First-principles data

crystal  space group  method  result
Cs2OsCl5F  I4mm  r²SCAN+rVV10  mean Bader basin volume (Cs) 35.8 Å³; mean Bader basin volume (Os) 13.3 Å³; mean Bader basin volume (Cl) 29.5 Å³; mean Bader basin volume (F) 17.9 Å³
Li2W(PO4)2  P2_1/c  r²SCAN+U  mean Bader basin volume (Li) 3.0 Å³; mean Bader basin volume (W) 11.6 Å³; mean Bader basin volume (P) 2.8 Å³; mean Bader basin volume (O) 15.7 Å³
Tl3MnSb2S6  P-1  r2SCAN  mean Bader basin volume (Tl) 29.3 Å³; mean Bader basin volume (Mn) 10.9 Å³; mean Bader basin volume (Sb) 21.9 Å³; mean Bader basin volume (S) 26.4 Å³
C6H8Cl4N4Pd  P2_1/c  r²SCAN+rVV10  mean Bader basin volume (Pd) 20.6 Å³; mean Bader basin volume (C) 9.6 Å³; mean Bader basin volume (N) 12.1 Å³; mean Bader basin volume (H) 3.7 Å³; mean Bader basin volume (Cl) 29.0 Å³
Ca2Au3Ga2  Cmcm  r2SCAN  mean Bader basin volume (Ca) 14.0 Å³; mean Bader basin volume (Au) 29.3 Å³; mean Bader basin volume (Ga) 17.0 Å³
Ba3Ga2GeSi  Imm2  r2SCAN  mean Bader basin volume (Ba) 30.9 Å³; mean Bader basin volume (Ga) 25.1 Å³; mean Bader basin volume (Ge) 37.0 Å³; mean Bader basin volume (Si) 36.5 Å³
LiTaTe3O12  P1  r2SCAN  mean Bader basin volume (Li) 2.9 Å³; mean Bader basin volume (Ta) 8.9 Å³; mean Bader basin volume (Te) 8.3 Å³; mean Bader basin volume (O) 13.3 Å³
ordered ScMg0.5Zn0.5Rh2  R-3m  r2SCAN  mean Bader basin volume (Sc) 9.6 Å³; mean Bader basin volume (Mg) 5.2 Å³; mean Bader basin volume (Rh) 21.2 Å³; mean Bader basin volume (Zn) 12.2 Å³
Y3Rh3Ga8  Immm  r2SCAN  mean Bader basin volume (Y) 15.5 Å³; mean Bader basin volume (Rh) 19.8 Å³; mean Bader basin volume (Ga) 18.0 Å³
Ba3(UO2)2(As2O7)(AsO4)2  C2/c  r2SCAN  mean Bader basin volume (Ba) 25.5 Å³; mean Bader basin volume (U) 14.8 Å³; mean Bader basin volume (As) 7.7 Å³; mean Bader basin volume (O) 15.9 Å³
Sc3Pt2Ga9  Immm  r2SCAN  mean Bader basin volume (Sc) 12.1 Å³; mean Bader basin volume (Pt) 22.9 Å³; mean Bader basin volume (Ga) 17.3 Å³
C24H16Mo3N4O9  C2  r²SCAN+rVV10  mean Bader basin volume (N) 12.4 Å³; mean Bader basin volume (H) 6.5 Å³; mean Bader basin volume (Mo) 10.0 Å³; mean Bader basin volume (C) 10.6 Å³; mean Bader basin volume (O) 18.3 Å³
TlCu6O8I  Fm-3m  r2SCAN  mean Bader basin volume (Tl) 13.8 Å³; mean Bader basin volume (Cu) 10.1 Å³; mean Bader basin volume (I) 35.5 Å³; mean Bader basin volume (O) 10.9 Å³
ordered Ba1.5Ca0.5SbO3  P-3m1  r2SCAN  mean Bader basin volume (Ba) 24.5 Å³; mean Bader basin volume (Ca) 10.8 Å³; mean Bader basin volume (Sb) 24.8 Å³; mean Bader basin volume (O) 14.6 Å³
Zn2GaAl4  R-3m  r2SCAN  mean Bader basin volume (Zn) 16.4 Å³; mean Bader basin volume (Ga) 18.0 Å³; mean Bader basin volume (Al) 14.8 Å³
La2Ir5B2  R-3m  r2SCAN  mean Bader basin volume (La) 18.6 Å³; mean Bader basin volume (Ir) 18.3 Å³; mean Bader basin volume (B) 6.6 Å³